Simulation summary

Compound  Symmetry  Case  Theory  Remark  Result
Hf2Nb3CN4  Immm  -  PET-OMAD-S (machine-learned potential)  without LO-TO splitting  ω_max(Γ) 678 cm⁻¹
WMoO4  P-6m2, hexagonal  (0001)-plane biaxial strain: -1%  PBE+D3(BJ)  -  computed minimum direct band gap 1.350 eV
Fe4Pd2AlBi  R3m, rhombohedral  -  PET-OMat-S (machine-learned potential)  without LO-TO splitting  ω_max(Γ) 311 cm⁻¹
ruthenium metal  Fm-3m, cubic  -  GGA-PBEsol  -  mean NN distance 2.663 Å; lattice constant a 3.767 Å; mean Ru-site bond distance (CN = 12) 2.663 Å
indium monobromide  Cmcm, orthorhombic  +2% uniaxial deformation along [100]  rev-vdW-DF2  -  largest In–ligand distance in the first coordination shell 3.885 Å; mean transverse strain ε_trans -0.758 %
Ti2CTe2  I4/mmm  at 6 GPa  r²SCAN+D3(BJ)  -  volume 19.9 A^3/atom
CuPt-ordered InGaSb2  R3m, rhombohedral  +1% uniaxial deformation along [11-20]  GGA-PBEsol  -  lattice constant a 4.465 Å; c lattice constant 21.89 Å; density ρ 5.603 g/cc; mean NN distance 2.694 Å; min. In–1NN distance 2.779 Å; largest In–ligand distance in the first coordination shell 2.819 Å
Na6S5O  P31m, trigonal  (0001)-plane biaxial strain: -1.5%  GGA-PBEsol  -  lattice constant a 7.319 Å; c lattice constant 5.235 Å; density ρ 2.148 g/cc; mean NN distance 2.257 Å; min. O–1NN distance 1.713 Å; largest O–ligand distance in the first coordination shell 1.713 Å